Formula; Symmetry; Case; Method; Remark; Result
MgSnO2; No. 42; substitutional Na impurity at the Mg site (site 1 of 2), 16.7% Na; r2SCAN+D3(BJ); -; "lattice constant a 5.446 Å; lattice constant b 16.25 Å; lattice constant c 9.245 Å; mean distance from the doped site to its 4 nearest neighbours 2.213 Å; change in volume per atom 2.327 %"
LaAl3O6; No. 15; substitutional Sr impurity at the La site, 1 in 4; HSE06; -; "lattice constant a 10.64 Å; lattice constant b 9.135 Å; lattice constant c 6.217 Å; mean distance from the doped site to its 8 nearest neighbours 2.672 Å; change in volume per atom 0.946 %"
Ba2LaRuO6; No. 2; substitutional Na impurity at the Ba site, 1 in 6; r2SCAN; not the ground state; "lattice constant a 5.974 Å; lattice constant b 5.995 Å; lattice constant c 5.977 Å; mean distance from the doped site to its 12 nearest neighbours 3.041 Å; change in volume per atom -1.429 %"
In4TeS3; No. 6; substitutional Ge impurity at the In site (site 3 of 4), 12.5% Ge; r2SCAN; -; "lattice constant a 4.665 Å; lattice constant b 4.055 Å; lattice constant c 11.09 Å; mean distance from the doped site to its 4 nearest neighbours 2.719 Å; change in volume per atom -4.002 %"